DFT results

An O atom (bonded to 1 In, 1 Ga and 2 Zn; 2.39 Å from the defect) at an O vacancy holding one H (charge +1; as H on metal; the missing O was bonded to 1 In, 2 Ga and 1 Zn; nearest metals Zn at 2.0 Å, Ga at 2.2 Å, In at 2.3 Å, Zn at 3.3 Å and Ga at 3.4 Å) in a-InGaZnO4 was studied in LAK on r2SCAN geometries (remark: such values missed their lab check; a learned potential made the glass; includes a lasting rearrangement of the glass), where its nuclear quadrupole coupling constant C_Q of ¹⁷O equals 3.45 MHz.

Within rev-vdW-DF2, an ordered monolayer of the silanetriol C12H25F3O3Si (O-H* + R-Si(OH)3 → O-Si(OH)2R* + H2O, R = 12,12,12-trifluorododecyl) on (0001) face of α-quartz (SiO2) carrying 9.7 geminal silanol groups per square nanometre (remark: this kind of calculation missed its lab check; the silanes aren't cross-linked; at one density or more, includes a rearrangement of the surface) is found to have a packing density with the lower energy per molecule (3.25 vs. 4.87) of 3.25 molecules/nm².

SiH3(NMe2) adsorbed on bare monoclinic HfO2(001) (coverage 0.95 per nm², reacted: split into SiC2H8N (on Hf and O) and H (on Hf), 1 Si-H bond opened) was studied in RPBE-D3//r2SCAN+rVV10 (remark: not checked against measurements; the surface is metastable, as it has a lower form; other products may be lower), where its adsorption energy of the reacted state relative to the gas-phase molecule (negative if exothermic) equals -2.22 eV.

the reaction CH2CHO* → CH2CO* + H* on Ru(0001) was studied in harmonic transition-state theory on RPBE//rev-vdW-DF2, where its log₁₀ of the forward rate constant kf (s⁻¹) at 200 °C equals 12.6, its log₁₀ of the forward rate constant kf (s⁻¹) at 300 °C equals 12.8, its log₁₀ of the forward rate constant kf (s⁻¹) at 400 °C equals 12.9 and its log10 of the reverse rate constant in s⁻¹ at 300 °C, per site at unit coverages equals 8.7.

The etch step (*Si)Si(OH)3 + HF(g) → *SiH + SiF(OH)3(g) (HF breaking the last Si-Si back bond) on H-Si(111) surface with each top Si atom singly terminated (cell area 1.15 nm²) was studied in r2SCAN+rVV10, where its product Si-H bond length (new bond) equals 1.50 angstrom.